Computed values

At the PBEsol on HSE06 geometries level, Si on B's site next to a vacancy of B in BN (space group F-43m) (charge +1, spin 3/2, about Cs symmetry, nucleus: B with 4 N at 1.53 to 1.58 Å, 3.09 Å from the atom with the most spin, mean of 2 alike) shows an isotropic hyperfine parameter a for ¹¹B of -4.63 MHz, a b(¹¹B) (A∥ = a + 2b) of 0.89 MHz, a boron-11 quadrupole coupling constant (QCC) of 0.32 MHz and a net spin within the atom's Voronoi cell of 0.001 electrons.